Computed values

a V_O–N complex near the o-Hf₀.₅Zr₀.₅O₂(100)/a-Al₂O₃ interface (0.7 Å into the a-Al₂O₃ from interface 1) was studied in TASK (remark: one site in one model; shallow levels aren't counted; the passivant doesn't stay bonded at the defect; the defect moves or rebonds away from this site; includes a wider rearrangement of the stack; a more oxidized form may be more stable), where its stable charge with the Fermi level at the VBM of orthorhombic Hf0.5Zr0.5O2 equals 5 e and its stable charge with the Fermi level at the CBM of orthorhombic Hf0.5Zr0.5O2 equals -1 e. Within TASK, interstitial O near the interface of orthorhombic Hf0.5Zr0.5O2(100) on amorphous SiO2 (0.4 Å into the orthorhombic Hf0.5Zr0.5O2 from interface 1, bonded to 1 Hf + 2 O at charge +2, bonded to 1 Hf + 1 Si + 1 Zr at charge -2) (remark: one site in one model; shallow levels aren't counted; the defect moves or rebonds away from this site; its depth differs with its charge) is found to have a stable charge with the Fermi level at the VBM of orthorhombic Hf0.5Zr0.5O2 of 2 e and a stable charge with the Fermi level at the CBM of orthorhombic Hf0.5Zr0.5O2 of -2 e.